amorphous indium gallium oxide with an atomic In:Ga ratio of 3:1, O atom (bonded to 3 In; 3.26 Å from the defect) at an O vacancy holding one H (charge +1; as H on metal; the missing O was bonded to 1 In and 2 Ga; nearest metals Ga at 2.1 Å, In at 2.3 Å, Ga at 2.7 Å, Ga at 3.3 Å and In at 3.5 Å) by HSE06 on r²SCAN geometries (remark: such values missed their lab check; a learned potential made the glass) → ¹⁷O NMR quadrupolar coupling parameter C_Q 6.10 MHz
InGaZnO₄ in the amorphous phase, O atom (bonded to 2 In and 2 Zn; 3.55 Å from the defect) at interstitial H (charge -1; as a hydroxyl; nearest metals Ga at 2.2 Å, Ga at 2.5 Å, Ga at 2.7 Å, Zn at 2.8 Å and In at 3.0 Å) by r²SCAN (remark: such values missed their lab check; a learned potential made the glass; metals trap two of the electrons, and in HSE06 such forms are almost never as stable as charge +1; includes a lasting rearrangement of the glass) → ¹⁷O NMR quadrupolar coupling parameter C_Q 1.60 MHz, electric field gradient asymmetry parameter 0.19
amorphous indium zinc oxide with an atomic In:Zn ratio of 5:1, O atom (bonded to 3 In and 1 Zn at 2.04 to 2.24 Å), defect-free, quenched sample 1 by HSE06 on r²SCAN geometries (remark: such values missed their lab check; a learned potential made the glass) → ¹⁷O NMR quadrupolar coupling parameter C_Q -2.91 MHz
In-Ga-Zn oxide (amorphous, 4:1:1 metal atomic ratio), O atom (bonded to 3 In and 1 Zn; 3.22 Å from the defect) at an O vacancy holding one H (charge +1; as H on metal; the missing O was bonded to 2 In, 1 Ga and 1 Zn; nearest metals In at 2.1 Å, Ga at 2.1 Å, In at 2.2 Å, Zn at 2.4 Å and Zn at 3.4 Å) by LAK on r²SCAN geometries (remark: such values missed their lab check; a learned potential made the glass) → ¹⁷O NMR quadrupolar coupling parameter C_Q -3.24 MHz
In-Ga-Zn oxide (amorphous, 1:3:6 metal atomic ratio), O atom (bonded to 1 Ga and 3 Zn; 3.18 Å from the defect) at interstitial H (charge -1; as a hydroxyl; nearest metals Ga at 2.4 Å, Zn at 2.5 Å, Zn at 2.6 Å, Zn at 2.7 Å and Ga at 2.9 Å) by HSE06 on r²SCAN geometries (remark: such values missed their lab check; a learned potential made the glass; metals trap two of the electrons, and in HSE06 such forms are almost never as stable as charge +1; includes a lasting rearrangement of the glass) → ¹⁷O NMR quadrupolar coupling parameter C_Q 3.57 MHz
amorphous In-Zn oxide (In:Zn = 1:1), O atom (bonded to 3 In and 1 Zn at 2.03 to 2.38 Å), defect-free, quenched sample 3 by r²SCAN with semicore states (remark: such values missed their lab check; a learned potential made the glass) → ¹⁷O NMR quadrupolar coupling parameter C_Q 2.22 MHz
amorphous In2O3, O atom (bonded to 3 In; 3.34 Å from the defect) at an O vacancy (charge +2; the missing O was bonded to 3 In; nearest metals In at 2.1 Å, In at 2.5 Å, In at 3.3 Å, In at 3.4 Å and In at 3.5 Å) by HSE06 on r²SCAN geometries (remark: such values missed their lab check; a learned potential made the glass; includes a lasting rearrangement of the glass) → ¹⁷O NMR quadrupolar coupling parameter C_Q 4.49 MHz
In-Ga-Zn oxide (amorphous, 2:2:1 metal atomic ratio), O atom (bonded to 1 In and 2 Ga; 3.97 Å from the defect) at interstitial H (charge -1; as H on metal; nearest metals Zn at 1.7 Å, Ga at 1.7 Å, Ga at 3.1 Å, Ga at 3.4 Å and Zn at 3.5 Å) by r²SCAN (remark: such values missed their lab check; a learned potential made the glass; usually not the lowest form at this charge) → ¹⁷O NMR quadrupolar coupling parameter C_Q 5.53 MHz, electric field gradient asymmetry parameter 0.49
amorphous gallium zinc oxide with an atomic Ga:Zn ratio of 5:1, O atom (bonded to 2 Ga; 3.14 Å from the defect) at an O vacancy holding one H (charge -1; as H on metal; the missing O was bonded to 3 Ga; nearest metals Ga at 1.5 Å, Ga at 1.7 Å, Ga at 1.9 Å, Ga at 3.3 Å and Ga at 3.5 Å) by LAK on r²SCAN geometries (remark: such values missed their lab check; a learned potential made the glass; metals trap two of the electrons, and in HSE06 such forms are almost never as stable as charge +1; the sign means little, as η is near 1) → ¹⁷O NMR quadrupolar coupling parameter C_Q -4.74 MHz
In-Ga-Zn oxide (amorphous, 1:3:2 metal atomic ratio), O atom (of a hydroxyl; neighbours Zn at 1.98 Å (which has 5 O), In at 2.15 Å (6 O); H at 0.982 Å; 0.98 Å from the defect) at interstitial H (charge -1; as a hydroxyl; nearest metals Zn at 2.4 Å, In at 2.7 Å, In at 2.8 Å, Ga at 2.8 Å and Ga at 3.0 Å) by HSE06 on r²SCAN geometries (remark: such values missed their lab check; a learned potential made the glass; it may ionize in a larger cell; metals trap two of the electrons, and in HSE06 such forms are almost never as stable as charge +1) → ¹⁷O NMR quadrupolar coupling parameter C_Q 5.73 MHz, electric field gradient asymmetry parameter 0.71
In-Ga-Zn oxide (amorphous, 3:1:2 metal atomic ratio), O atom (bonded to 2 In and 1 Ga at 1.86 to 2.14 Å), defect-free, quenched sample 5 by r²SCAN (remark: such values missed their lab check; a learned potential made the glass) → ¹⁷O NMR quadrupolar coupling parameter C_Q 5.63 MHz, electric field gradient asymmetry parameter 0.51
amorphous indium zinc oxide with an atomic In:Zn ratio of 1:2, O atom (bonded to 1 In and 3 Zn; 3.94 Å from the defect) at interstitial H (charge -1; as a hydroxyl; nearest metals Zn at 2.5 Å, Zn at 2.5 Å, Zn at 2.6 Å, Zn at 2.6 Å and In at 2.7 Å) by LAK on r²SCAN geometries (remark: such values missed their lab check; a learned potential made the glass; it may ionize in a larger cell; metals trap two of the electrons, and in HSE06 such forms are almost never as stable as charge +1; the sign means little, as η is near 1) → ¹⁷O NMR quadrupolar coupling parameter C_Q 2.15 MHz
amorphous Ga2O3, O atom (bonded to 3 Ga at 1.85 to 1.90 Å) (the lower in coupling of 2 such), defect-free, quenched sample 1 by r²SCAN (remark: such values missed their lab check; a learned potential made the glass) → ¹⁷O NMR quadrupolar coupling parameter C_Q 5.14 MHz, electric field gradient asymmetry parameter 0.44
amorphous In-Ga-Zn oxide (In:Ga:Zn = 1:1:2), O atom (bonded to 2 Ga and 1 Zn at 1.79 to 2.11 Å), defect-free, quenched sample 6 by HSE06 on r²SCAN geometries (remark: such values missed their lab check; a learned potential made the glass) → ¹⁷O NMR quadrupolar coupling parameter C_Q -6.46 MHz
amorphous In-Ga-Zn oxide (In:Ga:Zn = 2:1:2), O atom (bonded to 1 In, 1 Ga and 1 Zn; to 2 In, 1 Ga and 1 Zn without the defect; 2.78 Å from the defect) at an O vacancy (charge +2; the missing O was bonded to 1 In and 3 Zn; nearest metals Zn at 1.8 Å, Zn at 2.7 Å, In at 3.1 Å, Zn at 3.5 Å and Ga at 3.6 Å) by LAK on r²SCAN geometries (remark: such values missed their lab check; a learned potential made the glass; includes a lasting rearrangement of the glass) → ¹⁷O NMR quadrupolar coupling parameter C_Q 2.23 MHz
amorphous indium zinc oxide with an atomic In:Zn ratio of 2:1, O atom (bonded to 2 In and 2 Zn at 2.00 to 2.16 Å), defect-free, quenched sample 2 by HSE06 on r²SCAN geometries (remark: such values missed their lab check; a learned potential made the glass) → ¹⁷O NMR quadrupolar coupling parameter C_Q -2.03 MHz
amorphous gallium zinc oxide with an atomic Ga:Zn ratio of 1:2, O atom (bonded to 1 Ga and 2 Zn; 3.32 Å from the defect) at an O vacancy holding one H (charge -1; as H on metal; the missing O was bonded to 4 Zn; nearest metals Zn at 1.6 Å, Zn at 1.8 Å, Zn at 1.9 Å, Zn at 2.1 Å and Zn at 2.9 Å) by r²SCAN (remark: such values missed their lab check; a learned potential made the glass; it may ionize in a larger cell; metals trap two of the electrons, and in HSE06 such forms are almost never as stable as charge +1) → ¹⁷O NMR quadrupolar coupling parameter C_Q 5.47 MHz, electric field gradient asymmetry parameter 0.77
amorphous indium zinc oxide with an atomic In:Zn ratio of 1:5, O atom (bonded to 4 Zn at 1.97 to 2.02 Å), defect-free, quenched sample 2 by HSE06 on r²SCAN geometries (remark: such values missed their lab check; a learned potential made the glass) → ¹⁷O NMR quadrupolar coupling parameter C_Q 3.03 MHz
In-Ga-Zn oxide (amorphous, 2:1:1 metal atomic ratio), O atom (bonded to 3 In and 1 Zn; 3.88 Å from the defect) at an O vacancy (charge +2; the missing O was bonded to 2 In and 2 Zn; nearest metals Zn at 2.2 Å, Zn at 2.4 Å, In at 2.5 Å, In at 2.7 Å and Ga at 2.9 Å) by r²SCAN (remark: such values missed their lab check; a learned potential made the glass; includes a lasting rearrangement of the glass) → ¹⁷O NMR quadrupolar coupling parameter C_Q 1.61 MHz, electric field gradient asymmetry parameter 0.70
amorphous indium gallium oxide with an atomic In:Ga ratio of 1:1, O atom (bonded to 1 In and 2 Ga; to 2 In and 2 Ga without the defect; 3.22 Å from the defect) at an O vacancy (charge 0; the missing O was bonded to 1 In and 2 Ga; nearest metals Ga at 1.6 Å, In at 2.2 Å, Ga at 3.1 Å, Ga at 3.7 Å and In at 3.8 Å) by r²SCAN (remark: such values missed their lab check; a learned potential made the glass) → ¹⁷O NMR quadrupolar coupling parameter C_Q 4.37 MHz, electric field gradient asymmetry parameter 0.68
amorphous In-Ga-Zn oxide (In:Ga:Zn = 1:1:4), O atom (bonded to 2 In and 1 Ga; 3.54 Å from the defect) at interstitial H (charge -1; as a hydroxyl; nearest metals In at 2.4 Å, Zn at 2.5 Å, In at 2.6 Å, Zn at 2.6 Å and Ga at 3.5 Å) by HSE06 on r²SCAN geometries (remark: such values missed their lab check; a learned potential made the glass; it may ionize in a larger cell; metals trap two of the electrons, and in HSE06 such forms are almost never as stable as charge +1) → ¹⁷O NMR quadrupolar coupling parameter C_Q 4.54 MHz
In-Ga-Zn oxide (amorphous, 2:1:3 metal atomic ratio), O atom (bonded to 3 In and 1 Zn at 1.94 to 2.47 Å), defect-free, quenched sample 2 by r²SCAN (remark: such values missed their lab check; a learned potential made the glass) → ¹⁷O NMR quadrupolar coupling parameter C_Q 2.96 MHz, electric field gradient asymmetry parameter 0.89
In-Ga-Zn oxide (amorphous, 3:2:1 metal atomic ratio), O atom (neighbours Ga at 1.95 Å (which has 4 O), Ga at 1.98 Å (4 O), Zn at 2.00 Å (4 O), In at 2.06 Å (4 O); 2.88 Å from the defect) at an O vacancy holding one H (charge +1; as H on metal; the missing O was bonded to 2 In, 1 Ga and 1 Zn; nearest metals Ga at 1.9 Å, Zn at 2.5 Å, In at 2.7 Å, In at 3.1 Å and In at 3.6 Å) by HSE06 on r²SCAN geometries (remark: such values missed their lab check; a learned potential made the glass) → ¹⁷O NMR quadrupolar coupling parameter C_Q 1.00 MHz, electric field gradient asymmetry parameter 0.51
amorphous In-Ga-Zn oxide (In:Ga:Zn = 2:3:1), O atom (bonded to 2 In and 1 Ga; 3.23 Å from the defect) at an O vacancy (charge +2; the missing O was bonded to 1 In and 2 Ga; nearest metals Ga at 2.2 Å, In at 2.3 Å, Ga at 2.4 Å, Ga at 3.4 Å and Zn at 3.5 Å) by HSE06 on r²SCAN geometries (remark: such values missed their lab check; a learned potential made the glass) → ¹⁷O NMR quadrupolar coupling parameter C_Q 5.04 MHz